First-principles data

crystal, case, functional, remark, short lattice constant of the pseudocubic cell [Å], "pseudocubic lattice parameter b_pc, with a_pc ≤ b_pc ≤ c_pc [Å]", longest pseudocubic lattice parameter [Å]
monoclinic P21/c HfO2 co-doped with Y (3.12%) and P (3.12%) on the cation sublattice, "0 GPa, Hf30YPO64 quasirandom supercell, single configuration", GGA-PBEsol, not checked against measurements, 5.114, 5.170, 5.324
"magnesium-doped Hf0.5Zr0.5O2, antipolar orthorhombic phase (Pbca), 6.25% of cation sites doped, 3.12% of oxygen sites vacant as compensation", "on a (001) polar-phase template at -2% epitaxial strain, in its own energetically favored orientation, one Hf15Zr15Mg2O62 quasirandom configuration", r2SCAN+rVV10, not checked against measurements, 4.944, 5.116, 5.221
"P42/nmc-phase ZrO2 whose cation sites are 12.5% Tb and whose O sites are 3.12% vacant, the vacancies compensating the dopant", "0 GPa, Zr28Tb4O62 quasirandom supercell, single configuration", r²SCAN, not checked against measurements, 5.147, 5.149, 5.181
tetragonal (P42/nmc) Hf0.75Zr0.25O2 with Mg on 6.25% of the cation sites and compensating vacancies on 3.12% of the O sites, "stress-free, one quasi-random Hf23Zr7Mg2O62 cell", DFT-LDA, "not checked against measurements; the tetragonal cell is distorted, and is tetragonal only on average", 5.020, 5.023, 5.081
"neodymium-doped HfO2, antipolar orthorhombic phase (Pbca), 6.25% of cation sites doped, 1.56% of oxygen sites vacant as compensation", "on a (111) polar-phase template at -2% epitaxial strain, in its own energetically favored orientation, one Hf30Nd2O63 quasirandom configuration", DFT-LDA, not checked against measurements, 4.937, 4.998, 5.164
monoclinic (P21/c) HfO2 with Si on 6.25% of the cation sites and Ti on 6.25% of the cation sites, "stress-free, one quasi-random Hf28Si2Ti2O64 cell", GGA-PBEsol, not checked against measurements; a more distorted form of the stress-free monoclinic phase is lower, 5.051, 5.102, 5.285
monoclinic Hf0.5Zr0.5O2 of space group P21/c doped with La at a 6.25% cation-site fraction and Cl at a 3.12% anion-site fraction, "0 GPa, Hf15Zr15La2O62Cl2 quasirandom supercell, single configuration", DFT-LDA, not checked against measurements, 5.109, 5.225, 5.248
"(Mg, Mo):ZrO2, antipolar orthorhombic Pbca, Mg/(all cations) = 6.25%, Mo/(all cations) = 6.25%", "0 GPa, Zr28Mg2Mo2O64 quasirandom supercell, single configuration", GGA-PBEsol, not checked against measurements, 5.001, 5.060, 5.225
Y/Ta co-doped orthorhombic Pbcn HfO2 with 6.25% Y and 6.25% Ta on the cation sites, "on a (001) polar-phase template at 0% epitaxial strain, in its own energetically favored orientation, one Hf28Y2Ta2O64 quasirandom configuration", r2SCAN+rVV10, not checked against measurements, 5.030, 5.239, 5.622
"indium-doped ZrO2, antipolar orthorhombic phase (Pbca), 6.25% of cation sites doped, 1.56% of oxygen sites vacant as compensation", "on a (001) polar-phase template at 0% epitaxial strain, in its own energetically favored orientation, one Zr30In2O63 quasirandom configuration", r²SCAN, not checked against measurements, 5.059, 5.080, 5.285
"(La, V):HfO2, antipolar orthorhombic Pbca, La/(all cations) = 9.38%, V/(all cations) = 9.38%", "0 GPa, Hf26La3V3O64 quasirandom supercell, single configuration", GGA-PBEsol, not checked against measurements, 5.025, 5.084, 5.240
polar orthorhombic (Pca21) Hf0.5Zr0.5O2 with Sr on 6.25% of the cation sites and compensating vacancies on 3.12% of the O sites, "on a (111) polar-phase template at +2% epitaxial strain, in its own energetically favored orientation, one Hf15Zr15Sr2O62 quasirandom configuration", DFT-LDA, not checked against measurements; the best-oriented polar phase is strongly distorted, 5.062, 5.090, 5.204
Al/Nb co-doped orthorhombic Pbcn HfO2 with 6.25% Al and 6.25% Nb on the cation sites, "on a (001) polar-phase template at -2% epitaxial strain, in its own energetically favored orientation, one Hf28Al2Nb2O64 quasirandom configuration", r2SCAN+rVV10, not checked against measurements, 4.879, 5.130, 5.669
"P42/nmc-phase ZrO2 whose cation sites are 6.25% Sr and whose O sites are 3.12% vacant, the vacancies compensating the dopant", "on a (111) polar-phase template at -2% epitaxial strain, in its own energetically favored orientation, one Zr30Sr2O62 quasirandom configuration", r²SCAN, not checked against measurements; the tetragonal cell has distorted in this method, 5.147, 5.177, 5.271
cation–anion co-doped tetragonal Hf0.5Zr0.5O2 (P42/nmc) with Sc on 6.25% of cation sites and H on 3.12% of anion sites, "0 GPa, Hf15Zr15Sc2O62H2 quasirandom supercell, single configuration", GGA-PBEsol, not checked against measurements, 5.051, 5.051, 5.159
"(La, Nb):ZrO2, antipolar orthorhombic Pbca, La/(all cations) = 6.25%, Nb/(all cations) = 6.25%", "on a (001) polar-phase template at 0% epitaxial strain, in its own energetically favored orientation, one Zr28La2Nb2O64 quasirandom configuration", r²SCAN, not checked against measurements, 5.078, 5.108, 5.312
monoclinic P21/c HfO2 with 12.5% cation-site Y doping and 3.12% of O sites vacant for charge compensation, "on a (001) polar-phase template at +2% epitaxial strain, in its own energetically favored orientation, one Hf28Y4O62 quasirandom configuration", r²SCAN, not checked against measurements, 5.167, 5.170, 5.367
antipolar orthorhombic Pbca Hf0.5Zr0.5O2, "on a (011) polar-phase template at -1% epitaxial strain, in its own energetically favored orientation, one Hf16Zr16O64 quasirandom configuration", DFT-LDA, not checked against measurements, 4.973, 5.013, 5.146
monoclinic (P21/c) Hf0.5Zr0.5O2 with Ho on 12.5% of the cation sites and compensating vacancies on 3.12% of the O sites, "stress-free, one quasi-random Hf14Zr14Ho4O62 cell", r²SCAN, not checked against measurements, 5.178, 5.223, 5.336
polar orthorhombic (Pca21) ZrO2 with Er on 6.25% of the cation sites and compensating vacancies on 1.56% of the O sites, "on a (111) polar-phase template at +2% epitaxial strain, in its own energetically favored orientation, one Zr30Er2O63 quasirandom configuration", DFT-LDA, not checked against measurements, 5.071, 5.091, 5.253
cation–anion co-doped tetragonal ZrO2 (P42/nmc) with Al on 6.25% of cation sites and Cl on 3.12% of anion sites, "0 GPa, Zr30Al2O62Cl2 quasirandom supercell, single configuration", r²SCAN, not checked against measurements, 5.111, 5.115, 5.277
tetragonal (P42/nmc) Hf0.5Zr0.5O2 with La on 3.12% of the cation sites and H on 1.56% of the anion sites, "stress-free, one quasi-random Zr16Hf15LaO63H cell", r²SCAN, not checked against measurements, 5.095, 5.103, 5.228
Pbcn-phase Hf0.25Zr0.75O2 with Ti substituting 3.12% of the cations, "0 GPa, Zr24Hf7TiO64 quasirandom supercell, single configuration", r2SCAN+rVV10, not checked against measurements, 4.976, 5.186, 5.654
Y/Ta co-doped orthorhombic Pbcn Hf0.5Zr0.5O2 with 6.25% Y and 6.25% Ta on the cation sites, "on a (001) polar-phase template at 0% epitaxial strain, in its own energetically favored orientation, one Hf14Zr14Y2Ta2O64 quasirandom configuration", r²SCAN, not checked against measurements, 5.061, 5.273, 5.650